Simulation summary

amorphous SiO2 on amorphous InGaZnO4, O vacancy with added N (charge -1; 0.9 Å into the amorphous InGaZnO4 from the interface; nearest its centre are N at 0.0 Å, Si at 1.7 Å and Ga at 1.9 Å) in a stack
functional: PBEsol on HSE06 geometries
remark: atoms' shifts narrowly missed their lab check; one small model of the interface
initial-state O 1s XPS shift produced by the defect at a single atomic site 3.0 Å from its center: -0.30 eV
defect-induced O 1s core-level binding energy shift (initial-state approximation, single atom at 3.2 Å from the defect centre, lower-valued of 2 groups there): -0.58 eV
initial-state O 1s core-electron binding energy shift (ΔCEBE) induced by the defect on one atom lying 3.2 Å from its centre, the higher in value of 2 classes at that radius: -0.29 eV
defect-induced O 1s core-level binding energy shift (initial-state approximation, single atom at 3.3 Å from the defect centre, lower-valued of 2 groups there): -0.32 eV
initial-state O 1s core-electron binding energy shift (ΔCEBE) induced by the defect on one atom lying 3.3 Å from its centre, the higher in value of 2 classes at that radius: -0.25 eV
initial-state Zn 2p XPS shift produced by the defect at a single atomic site 3.6 Å from its center: -0.22 eV

CH2CCCH2CHC* → CH2CCCHCHC* + H* on Ir(211)
functional: RPBE//rev-vdW-DF2
activation energy from the adsorbed reactant: 1.18 eV

orthorhombic Pca2₁ Hf0.25Zr0.75O2, stress-free, one quasi-random Zr24Hf8O64 cell
functional: LDA
lattice constant a: 5.206 Å
b: 5.007 Å
unit-cell dimension along the c axis: 5.022 Å

interstitial H in amorphous In-Zn oxide (In:Zn = 2:1), mean over sites
functional: HSE06
remark: a learned potential made the glass; not checked against measurements; the RPA puts such levels lower in energy; some of its traps are shallow in r2SCAN, and may ionise in a larger cell
charge-state transition level (1-/1+) under the CBM: -1.03 eV
depth of the ε(+1/-1) transition level below the CBM, after any downhill hop at each charge: -1.04 eV
conduction band minimum minus the (+1/-1) transition level (hydride centers only at charge -1): -1.35 eV

amorphous SiO2 with 4.1 OH per nm², reaction [C4H7O2]* + MoCl5 → Cl* + [C4H7O2]MoCl4 at a full inhibitor layer of butanoic acid (bound by nPrCOOH + OH* → C4H7O2* + H2O; 3.4 per nm²), 1.45 nm² cell
functional: rev-vdW-DF2//r²SCAN+rVV10
remark: not checked against measurements; one patch of a glass that a learned potential made; the separated products may be too high; the slab has a lower form
net reaction energy with reactants and products at infinite separation: 0.08 eV

Ni2Ga [P63/mmc], r2SCAN structure
functional: HSE06 + Boltzmann transport with a constant relaxation time
remark: the same calculation in r2SCAN missed its lab check on Hall coefficients for a constant mean free path; the lattice has imaginary phonons at 295 K in one or more functionals; a component's sign depends on the scattering that is assumed; so anisotropic that a polycrystal's value can lie far from the mean
295 K ordinary Hall coeff. (low field, B along a, − for electrons, + for holes): -0.227 ×10⁻¹⁰ m³/C
initial slope dρ_H/dB of the ordinary Hall resistivity at 295 K for B ∥ c (negative if electron-like): 1.92 ×10⁻¹⁰ m³/C
orientation-averaged normal Hall coefficient at 295 K (low field, negative for n-type conduction): 0.489 ×10⁻¹⁰ m³/C

InGaZnO4 in a low-density amorphous state at 5.53 g/cm³, O atom (bonded to 2 In and 2 Zn; 2.67 Å from the defect) at an O vacancy holding two H (charge 0; as two H on metals; the missing O was bonded to 4 In; nearest metals In at 2.1 Å, In at 2.3 Å, In at 2.3 Å, In at 2.5 Å and Zn at 3.5 Å)
functional: LAK on r²SCAN geometries
remark: such values missed their lab check; a learned potential made the glass; the structure isn't a minimum in HSE06
electric quadrupole coupling constant C_Q of the O-17 nucleus: 1.46 MHz

Al2Ca [Fd-3m], 0.2 at.% excess Ca
functional: RPBE + dilute-defect thermodynamics
remark: the same calculation in r2SCAN missed its lab check on diffusion in compounds
effective diffusion activation energy at 300 °C, Al-site vacancy mechanism, E_f + Em: 1.37 eV
effective diffusion activation energy at 300 °C, Ca-site vacancy mechanism, E_f + Em: 3.06 eV
apparent diffusion activation energy at 300 °C, Al antisite–vacancy complex mechanism, formation plus migration: 6.29 eV
apparent diffusion activation energy at 300 °C, Ca antisite–vacancy complex mechanism, formation plus migration: 1.33 eV
effective diffusion activation energy at 300 °C, divacancy mechanism, including formation and migration terms: 3.60 eV
Q_eff (300 °C, Al interstitial, formation + migration): 3.42 eV

an isolated pair of neutral N and Zn atoms, lowest electronic state found, relative to the separate atoms
functional: scalar-relativistic ωB97M-V
remark: not checked against measurements
pair interaction energy at an interatomic distance of 0.4 Å: 842.1 eV
pair interaction energy at an interatomic distance of 0.45 Å: 588.8 eV
pair interaction energy at an interatomic distance of 0.5 Å: 418.4 eV
pair interaction energy at an interatomic distance of 0.6 Å: 224.1 eV
pair interaction energy at an interatomic distance of 0.7 Å: 128.8 eV
pair interaction energy at an interatomic distance of 0.8 Å: 77.60 eV

Pca2_1 HfO2 (010) slab in vacuum (6 cation layers), polar axis c, with 4 H2O taken up on each face per 26 Å² cell
functional: r²SCAN+rVV10
remark: not checked against measurements
film-center polar displacement along the bulk polar direction divided by the bulk polar displacement: 106 %
mid-film cation–anion polar displacement (in-plane magnitude): 0.306 Å
out-of-plane cation–anion polar displacement magnitude δ⊥ at the film center: 0.000 Å

TiSi2 [Fddd], Ge diffusion via vacancies, on Si's site, paired with a vacancy of Si, axes a < b < c, rich limits set by the pure elements or spontaneous vacancies, ignoring other compounds
functional: RPBE on r²SCAN geometries
remark: the same calculation in r2SCAN missed its lab check; diffusion in real samples may be far faster
Ti-rich activation energy for diffusion via equilibrium vacancies: 2.00 eV
Si-rich activation energy for diffusion via equilibrium vacancies: 2.77 eV

zinc-blende GeSi, Mg_Ge, ordered model, charge -2, no free-carrier scattering, 1e20 defects/cm³
functional: PBEsol (partly with r²SCAN force constants) + T-matrix and Boltzmann transport
remark: the same calculation in r2SCAN missed its lab check on dopants that give free carriers; the change in the bonds probably reaches beyond the atoms calculated; the real, disordered material conducts heat much less well
average rate of phonon scattering by defects at 0.5 THz: 0.051 ns⁻¹
average rate of phonon scattering by defects at 1 THz: 0.88 ns⁻¹
average rate of phonon scattering by defects at 1.5 THz: 6.3 ns⁻¹
average rate of phonon scattering by defects at 2 THz: 83 ns⁻¹
average rate of phonon scattering by defects at 3 THz: 80 ns⁻¹
average rate of phonon scattering by defects at 4 THz: 65 ns⁻¹